First-principles data

HSE12s gives TiMo3S2Se6 (Cm) a D(E) averaged from about 0.4 eV below to about 0.4 eV above E_F of 0.186 states/eV per atom.
OFR2 gives Pt3Ni5GeSi3 (Pm, no. 6) a D(E) averaged from about 0.4 eV below to about 0.4 eV above E_F of 0.243 states/eV per atom.
DFT-PBEsol predicts that the point defect Sc_V (3-fold site) in Ba3V2O3S4 (P6_3, no. 173) (1 in 4) has a D(E) averaged from about 0.4 eV below to about 0.4 eV above E_F of 0.201 states/eV per atom, a spin polarization near E_F of 68.50 %, a total magnetization of the cell of 1.663 μ_B and a max. atomic spin moment m_s of 0.857 μ_B.
HSE06+D3(BJ) predicts that the point defect Sb_S (site 2 of 2) in Hf2TaS4Se2 (P-3m1, no. 164) (1 in 16) has a D(E) averaged from about 0.4 eV below to about 0.4 eV above E_F of 0.216 states/eV per atom.
optPBE-vdW predicts that Nb2Pt (C2/m, no. 12) has a D(E) averaged from about 0.4 eV below to about 0.4 eV above E_F of 0.797 states/eV per atom.
r²SCAN+D3(BJ) predicts that TaPt2S5Te (Cm, no. 8) has a D(E) averaged from about 0.4 eV below to about 0.4 eV above E_F of 0.241 states/eV per atom.
DFT (r2SCAN) predicts that HfZr2Cu (P4/mmm, no. 123) has a D(E) averaged from about 0.4 eV below to about 0.4 eV above E_F of 0.849 states/eV per atom.
hybrid DFT (HSE06) gives the neutral point defect Vac_Zn in RuZnSn4 (I4/mcm, no. 140) (24-atom cell) (remark: doubtful) a D(E) averaged from about 0.4 eV below to about 0.4 eV above E_F of 0.203 states/eV per atom.
DFT (r2SCAN) gives Hf3TaS2Se6 (P2/m, no. 10) a D(E) averaged from about 0.4 eV below to about 0.4 eV above E_F of 0.295 states/eV per atom.
HISS gives the neutral point defect Vac_Pt in RhPt2Zn (Cmmm, no. 65) (32-atom cell) a D(E) averaged from about 0.4 eV below to about 0.4 eV above E_F of 0.523 states/eV per atom.
DFT-PBEsol gives SrYCr2O8 (I-4m2, no. 119) a D(E) averaged from about 0.4 eV below to about 0.4 eV above E_F of 0.466 states/eV per atom, a spin polarization near E_F of 57.19 % and a max. atomic spin moment m_s of 0.347 μ_B.
r²SCAN+rVV10 predicts that a neutral W vacancy (site 1 of 2) in TaNbW2S8 (P3m1) (36-atom cell) has a D(E) averaged from about 0.4 eV below to about 0.4 eV above E_F of 0.383 states/eV per atom.
DFT (r2SCAN) predicts that TiMo2VS8 (P3m1) has a D(E) averaged from about 0.4 eV below to about 0.4 eV above E_F of 0.195 states/eV per atom, a spin polarization near E_F of -19.48 % and a max. atomic spin moment m_s of 0.981 μ_B.
DFT-PBEsol predicts that the neutral point defect Bi_Pt (next to 4 Bi and 8 Pt) in MgPt6Bi (P4/mmm, no. 123) (32-atom cell) has a D(E) averaged from about 0.4 eV below to about 0.4 eV above E_F of 0.596 states/eV per atom.
vdW-DF gives LaYAuSi3 (Fmmm, no. 69) a D(E) averaged from about 0.4 eV below to about 0.4 eV above E_F of 0.357 states/eV per atom.
DFT (r2SCAN) predicts that the point defect Al_Ga (next to 8 Ga and 4 Hf) in ordered Hf0.5Zr0.5Ga3 (P4/mmm, no. 123) (1 in 24) has a D(E) averaged from about 0.4 eV below to about 0.4 eV above E_F of 0.377 states/eV per atom.
TM gives Zr13Re2Te12 (P1, no. 1) (close pair) a D(E) averaged from about 0.4 eV below to about 0.4 eV above E_F of 0.622 states/eV per atom.
DFT (r2SCAN) gives ordered Sn0.5Si1.5GeC (Fmm2, no. 42) a D(E) averaged from about 0.4 eV below to about 0.4 eV above E_F of 0.238 states/eV per atom.
r²SCAN+D3(BJ) predicts that a neutral Pd interstitial in SrPd2SiAs (I4mm) (25-atom cell) has a D(E) averaged from about 0.4 eV below to about 0.4 eV above E_F of 0.424 states/eV per atom.
r²SCAN+rVV10 gives a neutral Mg vacancy in SrMgGaGe2 (I-4m2) (25-atom cell) a D(E) averaged from about 0.4 eV below to about 0.4 eV above E_F of 0.327 states/eV per atom.
optB88-vdW gives the point defect Ru_Pt in PtTe (R-3m, no. 166) (1 in 14) a D(E) averaged from about 0.4 eV below to about 0.4 eV above E_F of 0.513 states/eV per atom.
DFT (r2SCAN) predicts that the neutral point defect He_i in Ta4CoSi (P4/mcc, no. 124) (24-atom cell) has a D(E) averaged from about 0.4 eV below to about 0.4 eV above E_F of 0.645 states/eV per atom.
DFT-PBEsol gives Zr4CS (P2/m) a D(E) averaged from about 0.4 eV below to about 0.4 eV above E_F of 0.704 states/eV per atom, a Voigt–Reuss–Hill shear modulus of 52.16 GPa, a Hill-averaged Young's modulus of 137.1 GPa, a Poisson's ratio (Hill) of 0.315, a polycrystalline longitudinal sound velocity of 5.577 km s⁻¹ and a polycrystalline transverse sound velocity of 2.901 km s⁻¹.
DFT-PBEsol gives a neutral V vacancy (next to 4 Pd and 10 V) in V7Pd (I4/mmm) (32-atom cell) a D(E) averaged from about 0.4 eV below to about 0.4 eV above E_F of 1.127 states/eV per atom.
hybrid DFT (HSE06) predicts that the neutral point defect Vac_Si in YCuSi (P4/nmm, no. 129) (24-atom cell) has a D(E) averaged from about 0.4 eV below to about 0.4 eV above E_F of 0.367 states/eV per atom.
DFT-PBEsol predicts that the point defect Cr_Al in iron monoaluminide (Pm-3m, no. 221) (1 in 16) has a D(E) averaged from about 0.4 eV below to about 0.4 eV above E_F of 1.091 states/eV per atom, a spin polarization near E_F of -51.23 % and a max. atomic spin moment m_s of 0.624 μ_B.
r²SCAN+rVV10 predicts that MgPt2 (I41/amd) has a D(E) averaged from about 0.4 eV below to about 0.4 eV above E_F of 0.422 states/eV per atom.
r²SCAN+D3(BJ) predicts that the neutral point defect Vac_S (site 1 of 4) in TiMo3S4Se4 (P3m1, no. 156) (36-atom cell) has a D(E) averaged from about 0.4 eV below to about 0.4 eV above E_F of 0.207 states/eV per atom.
r²SCAN+SOC predicts that the neutral point defect Sc_La in La3Y3ScSe8 (R-3m, no. 166) (30-atom cell) has a D(E) averaged from about 0.4 eV below to about 0.4 eV above E_F of 0.534 states/eV per atom.
r²SCAN+rVV10 predicts that the point defect Na_Fe in FePt3 (P4/mmm, no. 123) (1 in 8) has a D(E) averaged from about 0.4 eV below to about 0.4 eV above E_F of 0.700 states/eV per atom, a spin polarization near E_F of -0.45 %, a total magnetization of the cell of 5.145 μ_B and a max. atomic spin moment m_s of 3.618 μ_B.
hybrid DFT (HSE06) predicts that Ti5VC3N3 (Pm) has a D(E) averaged from about 0.4 eV below to about 0.4 eV above E_F of 0.293 states/eV per atom.
DFT-PBEsol predicts that the neutral point defect Vac_Se (4-fold site) in Mn4CrSe8 (R-3m, no. 166) (26-atom cell) has a D(E) averaged from about 0.4 eV below to about 0.4 eV above E_F of 0.624 states/eV per atom, a spin polarization near E_F of -21.54 %, a total magnetization of the cell of 33.45 μ_B and a max. atomic spin moment m_s of 3.846 μ_B.